Simulation summary

We ran PBEsol on CuHg2AlTeS3 [P1, no. 1] and found that its enthalpy of formation is -0.4 eV/atom.
When Co4AlInGaGe [Pmm2] is calculated with PBEsol+SOC, the magnetic moment per atom is 0.2 Bohr magnetons per atom.